rhombohedral Cu3Ru2 (R-3m, no. 166), (0001) biaxial strain, ε = -0.5% by DFT (PBEsol) -> average volume per atom 12.4 Å3/atom
paraelectric NbLiO3 by LDA (VWN) -> theoretical band gap 2.53 eV [observed: NbLiO3 (trigonal, R3c): band gap 4.0 eV]
thiospinel Fe2NiS4 by DFT (PBEsol) -> formation enthalpy -0.55 eV/atom
tetragonal ScCsCl4 (P4_2/nmc, no. 137) by DFT (PBEsol) (remark: doubtful) -> electron effective mass 3.50 m0